Crystal & Space group & Functional & Result \\
\hline
CaTa6Sn6 & P6/mmm & r2SCAN & absorptive part ε$_{2}$ of the interband dielectric function averaged from 800 to 2500 nm 39 \\
Ti$_{5}$VMn$_{6}$ & Immm & r2SCAN + spin-orbit coupling & magnetocrystalline anisotropy constant 0.028 MJ/m³; E$_{MCA}$ 0.0041 meV per magnetic atom; magnetic anisotropy field H$_{K}$ 0.21 T; dimensionless magnetic hardness (κ) 0.55; upper bound on (BH)_max 23 kJ/m³; spin magnetization μ₀M 0.34 T \\
NaFe$_{2}$Mo$_{2}$O$_{8}$(OH)·H$_{2}$O & Cm & r2SCAN+U & a-axis hole effective mass 9.9 m_e; m*$_{h}$,b 20 m_e \\
Rb$_{2}$AlBS$_{4}$ & Fddd & r2SCAN+rVV10 & average net Bader charge per Rb atom 0.84 e; average net Bader charge per Al atom 2.35 e; average net Bader charge per B atom 1.52 e; average net Bader charge per S atom -1.39 e \\
orthorhombic sodium perchlorate & Cmcm & HSE06 & theoretical VBM–CBM gap 7.89 eV \\
La$_{2}$Ir$_{4}$GaGe$_{3}$ & P$\bar{4}$m2 & r2SCAN & plasma frequency 3.69 eV; r.m.s. Fermi speed 4.02 ×10⁵ m/s; ρλ 15.9 ×10⁻¹⁶ Ω m²; minimum plasma frequency 2.51 eV; maximum Drude plasma frequency 4.15 eV; ρλ product along the best axis 13.0 ×10⁻¹⁶ Ω m² \\
CoCr$_{2}$SeS$_{3}$ & Imm2 & r2SCAN & conduction-band effective mass 2.60 m_e \\
Sc$_{3}$Mg$_{2}$Hf$_{2}$ & Cmmm & r2SCAN & resistivity × MFP, worst axis 37.3 ×10⁻¹⁶ Ω m² \\
RbHgSb & P6$_{3}$/mmc & r2SCAN+rVV10 & ε″ (interband, 3 eV) 12; ε″ (interband, 5 eV) 3.0 \\
CaSn3 & P4mm & r2SCAN & unscreened free-electron (Drude) plasma energy 4.14 eV; smallest eigenvalue of the unscreened plasma frequency tensor 3.44 eV; lowest plasmon energy ħω_pl 13.09 eV; −ε$_{1}$/ε$_{2}$ at 633 nm 1.1; opaque-surface solar absorptance α$_{sol}$ 20 %; visible transmittance T$_{vis}$ at a film thickness of 10 nm 16 % \\
PrAuIn & P$\bar{6}$2m & r2SCAN & single-crystal elastic constant C11 124 GPa; single-crystal elastic constant C12 42.1 GPa; single-crystal elastic constant C13 79.3 GPa; single-crystal elastic constant C33 99.7 GPa; single-crystal elastic constant C44 47.0 GPa \\
Tl2LaP2S7 & C2/m & r2SCAN+rVV10 & theoretical smallest same-k valence-to-conduction gap with SOC 2.35 eV \\
InSn4S5 & I4/m & r2SCAN & average net Bader charge per In atom 1.01 e; average net Bader charge per Sn atom 1.06 e; average net Bader charge per S atom -1.05 e \\
MgNbAu$_{2}$ & P4/mmm & r2SCAN & electronic DOS at the Fermi energy 0.66 per eV per atom \\
CmIr$_{2}$P$_{2}$ & P4/nmm & HSE06 & theoretical VBM–CBM gap 0.00 eV \\
RuIr3Ga4 & I4/mmm & r2SCAN & ε″ (interband, 0.5 eV) 18; ε″ (interband, 0.75 eV) 15; ε″ (interband, 1 eV) 14; ε″ (interband, 1.25 eV) 15; ε″ (interband, 1.5 eV) 15; ε″ (interband, 2 eV) 14 \\